| Compound | Space group | Case | Method | Remark | Result | experiment |
|---|---|---|---|---|---|---|
| Ge2 Sc1 Ta1 Te2 | P4mm, tetragonal | neutral Te self-interstitial (Te_i), 24-atom cell | LDA | - | DOS within ~0.4 eV of EF 0.405 states/eV per atom | - |
| S1 Se3 Te4 Zn8 | I-4m2, tetragonal | - | PET-OMAD-S (machine-learned potential) | - | cell volume per atom 24.7 Å3/atom | - |
| (100)-oriented ordered Hf0.6Zr0.4N surface | C2/m, monoclinic | 9.3 Å film | GGA-PBE | - | DOS within ~0.2 eV of EF 0.314 states/eV per atom | - |
| ordered Mg0.5Zn0.5O | R-3m, rhombohedral | - | GGA-PBEsol | doubtful: it includes the strain energy of another functional's geometry | ΔHf -2.16 eV/atom | - |
| Bi3SbS2TeSe3 | Cm | - | optB88-vdW | - | ΔHf -0.39 eV/atom | - |
| (0001)-oriented hcp silver surface | - | 11.8 Å film | LDA | - | surface energy per unit area 1.16 J/m^2 | Ag (Fm-3m): mean surface energy 1.14 J/m² (crystal-vapor) |
| greenockite (cadmium sulphide) | - | (10-10) face, 14.3 Å film | GGA-PBEsol | - | CBM depth below vacuum 4.60 eV | CdS (P63mc): electron affinity 4.5 eV (n-type) |
| As2 Ge2 Te5 | P-3m1, trigonal | neutral Ge on the As site (Ge_As), 36-atom cell | LDA | doubtful | net spin magnetization integrated over the cell 0.000 Bohr magnetons; maximum local spin moment 0.000 Bohr magnetons | - |
| Ga3P2As | I-4m2 | (100) surface, 7.8 Å film | LDA | - | VBM depth below vacuum 5.33 eV | - |
| (111)-oriented face-centered cubic gold surface | - | 4.7 Å film | EAM (force field) | - | surface energy per unit area 1.21 J/m^2 | Au (fcc, Fm-3m): mean surface energy 1.4 J/m² (solid surface tension) |
| TaWN2 (tantalum tungsten nitride) | Pmm2, orthorhombic | - | r²SCAN | - | a-axis lattice constant 2.881 angstrom; unit-cell parameter b 8.690 angstrom; unit-cell edge length c 5.015 angstrom | - |
| As3 Ga4 In3 Sb4 | Cm, monoclinic | neutral In on the As site (In_As) (next to 4 Ga), 42-atom cell | r²SCAN | doubtful: the moment doesn't fit the electron count, so bands are partly filled on this k-mesh | net spin magnetization integrated over the cell 0.941 Bohr magnetons; maximum local spin moment 0.087 Bohr magnetons | - |
| (110)-oriented molybdenum tetraboride surface | Immm, orthorhombic | 7.6 Å film | revPBE | - | DOS within ~0.2 eV of EF 0.261 states/eV per atom | - |
| SrAl4 intermetallic | I4/mmm, tetragonal | (100) face, 8.8 Å film | GGA-PBEsol | - | surface energy per unit area 0.91 J/m^2 | - |
| Ba2SnO4 | - | (001) film, about 13 Å thick, with Pb for the outermost Ba | r²SCAN | - | VBM depth below vacuum 5.26 eV | - |
| InGa2P3 | Cm | Sn substituting for P (next to 3 Ga and 1 In), under -3.6% of biaxial strain in the (11-20) plane ({110} on the underlying cubic axes), 1 in 12 | PET-OMAD-S (machine-learned potential) | - | substitution energy E_sub 1.84 eV | - |
| (0001)-oriented alpha2-Ti3Ga surface | - | 6.9 Å film | LDA | doubtful: it includes the strain energy of another functional's geometry | surface energy per unit area 2.27 J/m^2 | - |
| rutile SnO2 | P42/mnm | (110) surface, 6.8 Å film | r²SCAN | - | average nearest-neighbor distance ⟨dNN⟩ 2.009 angstrom; slab thickness d between the centres of the outermost atoms 6.374 angstrom; shortest nearest-neighbor distance 1.976 angstrom | - |
| ordered Hf0.25Zr0.75N | Pm-3m, cubic | - | r²SCAN | - | ρ_calc 8.848 g/cm³; average nearest-neighbor distance ⟨dNN⟩ 2.284 angstrom; a-axis lattice constant 4.569 angstrom; average distance from Hf to its 6 nearest neighbors 2.284 angstrom; average distance from Zr to its 6 nearest neighbors 2.284 angstrom | - |
| VAg3 intermetallic | Pm-3m, cubic | - | GGA-PBE | - | ΔHf 0.33 eV/atom | - |
| LiYAlSi2 (lithium yttrium aluminum silicide) | Imm2, orthorhombic | - | PET-OMat-S (machine-learned potential) | - | K0 66 GPa | - |
| Mo1 S1 Se1 | Cm, monoclinic | two-dimensional structure, 1 layer | HSE06@PBE | - | VBM depth below vacuum 5.68 eV | - |
| (0001)-oriented α-quartz germania surface | P3221, trigonal | 7.6 Å film | PBE+D3 | - | calculated min. direct gap 2.738 eV | bulk GeO2 (hexagonal, quartz type, P3121): band gap 6.6 eV |
| (111)-oriented tin surface | Fm-3m, cubic | 13.9 Å film | WC | - | DOS within ~0.2 eV of EF 0.530 states/eV per atom | - |